Simulation summary

hafnon (HfSiO4), P-on-Si substitution next to a P-on-Si substitution, charge 0, atom: O with 1 P at 1.55 Å and 2 Hf at 2.22 to 2.34 Å, 1.5 Å from the defect by HSE06 ΔSCF on r2SCAN geometries (remark: such values missed their lab check) => O 1s core-level shift (CLS) referenced to the ideal bulk crystal 1.20 eV
amorphous SiO2 with 4.1 OH per nm², O atom (in CH3O3S; bonded to S; one of 2 alike) of the adsorbed product of the step OH* + MeSO3H → O3SMe* + H2O, coverage 0.69 per nm² by PBEsol ΔSCF on r2SCAN+rVV10 geometries (remark: not checked against measurements; one small patch, and a learned potential made the glass; the surface is metastable, as it has a lower form; the product may have lower forms) => core-level shift (CLS) of O 1s with respect to O bound to S in the free methanesulfonic acid molecule -0.31 eV
SiO2 on (1-100) 4H-SiC, O atom (bonded to 2 Si at 1.63 to 1.65 Å with an angle of 124°; 3.1 Å from the defect's centre; 0.3 Å into the amorphous SiO2 from the interface) at interstitial H (charge -1; 1.2 Å into the amorphous SiO2 from the interface) in a stack by HSE06 ΔSCF (remark: atoms' shifts narrowly missed their lab check; one small model of the interface; its carriers may lie in a trap of the stack's own; atoms move off their sites; the H stays a proton, with its electrons on the stack's own atoms) => E_B − ⟨E_B⟩ for O 1s (average taken inside the amorphous SiO2 without the defect) -0.99 eV
bare Ir(111), O atom (in C2CoNO3; bonded to C; O-C 1.14 Å) of reacted Co(CO)3(NO) (split into C2CoNO3 (on Ir) and CO (on Ir)), coverage 0.98 per nm² by PBEsol ΔSCF on r2SCAN+rVV10 geometries (remark: not checked against measurements; other products may be lower; a charge-transfer final state, so the main line may lie higher) => ΔBE(O 1s) vs. O bonded to C in Co(CO)3(NO)(g) (adsorbate-free surface work function Φ added) -2.26 eV
amorphous mixed oxide of indium, gallium and zinc in the atomic proportions 5:1:3, O atom (neighbours Zn at 1.87 Å (which has 4 O), In at 2.08 Å (5 O), In at 2.12 Å (5 O); 2.62 Å from the defect) at an O vacancy holding one H (charge -1; as H on metal; the missing O was bonded to 3 In and 1 Zn; nearest metals In at 2.0 Å, In at 2.0 Å, Zn at 2.3 Å, In at 2.5 Å and In at 3.7 Å) by HSE06 ΔSCF on r2SCAN geometries (remark: not checked against measurements; a learned potential made the glass; it may ionize in a larger cell; metals trap two of the electrons, and in HSE06 such forms are almost never as stable as charge +1; without the cell's charged background, about 0.2 eV higher per unit of positive charge) => oxygen 1s core-level binding energy minus its mean value in the film without defects -0.69 eV
a-InGaO (In:Ga = 1:1), O atom (neighbours Ga at 1.82 Å (which has 5 O), In at 2.19 Å (5 O), In at 2.23 Å (6 O), In at 2.58 Å (7 O); 2.36 Å from the defect) at an O vacancy with one H 2.4 Å away (charge -1; as H on metal; the missing O was bonded to 1 In and 2 Ga; the metals nearest to the vacant site are Ga at 1.3 Å, In at 1.9 Å, Ga at 2.2 Å, Ga at 3.6 Å and In at 3.6 Å) by LAK ΔSCF on r2SCAN geometries (remark: not checked against measurements; a learned potential made the glass; metals trap two of the electrons, and in HSE06 such forms are almost never as stable as charge +1; without the cell's charged background, about 0.2 eV higher per unit of positive charge) => oxygen 1s core-level binding energy minus its mean value in the film without defects -0.77 eV
bilayer of a-HfO2 on top of a-In2O3, O atom (bonded to 1 H at 1.03 Å and 3 In at 2.15 to 2.22 Å; bonded to the added H; 5.0 Å into the amorphous In2O3 from the interface) at N on O's site with added H (charge +6; 4.6 Å into the amorphous In2O3 from the interface) in a stack by PBEsol ΔSCF on HSE06 geometries (remark: atoms' shifts narrowly missed their lab check; one small model of the interface; includes a wider rearrangement of the stack; an unsure alignment; atoms move off their sites) => E_B − ⟨E_B⟩ for O 1s (average taken inside the amorphous In2O3 without the defect) 1.02 eV, initial-state contribution to the O 1s core-level shift relative to the mean line position inside defect-free amorphous In2O3 0.48 eV, final-state contribution to the O 1s core-level shift relative to the mean line inside defect-free amorphous In2O3 0.54 eV
amorphous Ga-Zn oxide (Ga:Zn = 1:1), O atom (of a hydroxyl; neighbours Ga at 1.85 Å (which has 4 O), Zn at 1.97 Å (4 O); H at 0.971 Å; 0.97 Å from the defect) at interstitial H (charge +1; as a hydroxyl; nearest metals Ga at 2.4 Å, Zn at 2.6 Å, Ga at 2.7 Å, Zn at 2.9 Å and Ga at 3.1 Å) by r2SCAN ΔSCF (remark: a learned potential made the glass; without the cell's charged background, about 0.2 eV higher per unit of positive charge) => oxygen 1s core-level binding energy minus its mean value in the film without defects 1.61 eV
amorphous Al2O3 on amorphous SiO2, O atom (bonded to 3 Al at 1.78 to 1.84 Å; 2.5 Å from the defect's centre; 5.3 Å into the amorphous Al2O3 from the interface) at an O vacancy (charge 0; 5.2 Å into the amorphous Al2O3 from the interface) in a stack by r2SCAN ΔSCF on HSE06 geometries (remark: atoms' shifts narrowly missed their lab check; one small model of the interface) => E_B − ⟨E_B⟩ for O 1s (average taken inside the amorphous Al2O3 without the defect) -0.17 eV
SiO2 on Si0.75Ge0.25(110) strained to Si, O atom (bonded to 1 B at 1.36 Å and 1 Si at 1.62 Å with an angle of 130°; bonded to the added B; 5.2 Å into the amorphous SiO2 from the interface) at a Si dangling bond (backed by three O) with B in place of the Si (charge 0; 4.1 Å into the amorphous SiO2 from the interface) in a stack by HSE06 ΔSCF (remark: atoms' shifts narrowly missed their lab check; one small model of the interface) => O 1s core-level shift (CLS) referenced to the same atom in the defect-free cell 0.30 eV
film of HfO2 on SiO2-covered Si(001), O atom (bonded to 2 Si at 1.60 Å with an angle of 152°; 2.6 Å from the defect's centre; 2.9 Å into the amorphous SiO2 from the SiO2/HfO2 interface nearest the channel's upper face) at interstitial O (charge 0; 1.1 Å into the amorphous SiO2 from the Si/SiO2 interface at the channel's upper face) in a stack by r2SCAN ΔSCF on HSE06 geometries (remark: atoms' shifts narrowly missed their lab check; one small model of the interface; atoms move off their sites) => ΔBE of O 1s (reference: mean line inside the a-SiO2 on top of the channel, defect absent) -0.05 eV
N-incorporated SiO2 on Si(001), O atom (bonded to 2 Si at 1.62 to 1.64 Å with an angle of 129°; 2.8 Å from the defect's centre; 4.9 Å into the amorphous SiO2 from the interface) at a Si dangling bond (backed by three O) with added OH (charge 0; 5.4 Å into the amorphous SiO2 from the interface) in a stack by PBEsol ΔSCF on HSE06 geometries (remark: atoms' shifts narrowly missed their lab check; one small model of the interface) => O 1s core-level shift (CLS) referenced to the same atom in the defect-free cell 0.35 eV, initial-state O 1s binding energy shift relative to the same atom in the defect-free structure 0.42 eV, screening part of the defect-induced O 1s core-level shift (same atom, with vs. without the defect) -0.07 eV
a-InZnO (In:Zn = 1:3), O atom (neighbours Zn at 1.88 Å (which has 4 O), Zn at 1.91 Å (3 O), Zn at 1.97 Å (4 O); 2.32 Å from the defect) at an O vacancy with one H 3.4 Å away (charge -1; as H on metal; the missing O was bonded to 4 Zn; the metals nearest to the vacant site are In at 1.8 Å, Zn at 1.9 Å, Zn at 1.9 Å, Zn at 2.7 Å and Zn at 3.1 Å) by HSE06 ΔSCF on r2SCAN geometries (remark: not checked against measurements; a learned potential made the glass; it may ionize in a larger cell; metals trap two of the electrons, and in HSE06 such forms are almost never as stable as charge +1; without the cell's charged background, about 0.2 eV higher per unit of positive charge) => oxygen 1s core-level binding energy minus its mean value in the film without defects -1.40 eV
a-InGaO (In:Ga = 1:5), O atom (neighbours Ga at 1.93 Å (which has 5 O), Ga at 1.95 Å (5 O), In at 2.08 Å (5 O), Ga at 2.29 Å (5 O); 2.43 Å from the defect) at interstitial H (charge -1; as H on metal; nearest metals Ga at 1.5 Å, In at 2.2 Å, Ga at 2.7 Å, Ga at 3.1 Å and Ga at 3.2 Å) by LAK ΔSCF on r2SCAN geometries (remark: not checked against measurements; a learned potential made the glass; usually not the lowest form at this charge; without the cell's charged background, about 0.2 eV higher per unit of positive charge) => oxygen 1s core-level binding energy minus its mean value in the film without defects -0.63 eV
Si2N2O in Cmc21, #36, vanadium-on-Si substitution, charge +1, atom: O with 1 Si at 1.65 Å and 1 V at 1.73 Å, 1.7 Å from the defect by PBEsol ΔSCF on r2SCAN geometries (remark: such values missed their lab check) => O 1s core-level shift (CLS) referenced to the ideal bulk crystal 0.30 eV
amorphous mixed oxide of indium, gallium and zinc in the atomic proportions 3:2:1, O atom (neighbours Ga at 1.83 Å (which has 5 O), In at 2.07 Å (5 O), In at 2.13 Å (6 O)), defect-free, melt-quenched sample 7 by HSE06 ΔSCF on r2SCAN geometries (remark: not checked against measurements; a learned potential made the glass) => oxygen 1s core-level binding energy minus its mean value in the film without defects 0.16 eV